Computed values

When In3Ta5 (No. 65) is calculated with v2-sregTM, the density of electronic states g(E) within roughly 0.2 eV on either side of the Fermi level is 0.561 states/eV per atom.